Computed values

VNbMoRu3 in #99 by MACE-MPA-0 (machine-learned potential) -> Voigt–Reuss–Hill shear modulus 79.51 GPa, VRH-averaged elastic modulus E 213.2 GPa, single-crystal elastic constant C11 367.7 GPa, single-crystal elastic constant C12 126.9 GPa, single-crystal elastic constant C13 166.0 GPa, single-crystal elastic constant C33 353.3 GPa
Cs2Zn2SbP in #187 by SevenNet-0 (machine-learned potential) -> Voigt–Reuss–Hill shear modulus 9.65 GPa, VRH-averaged elastic modulus E 25.20 GPa, single-crystal elastic constant C11 51.59 GPa, single-crystal elastic constant C12 30.15 GPa, single-crystal elastic constant C13 7.66 GPa, single-crystal elastic constant C33 24.87 GPa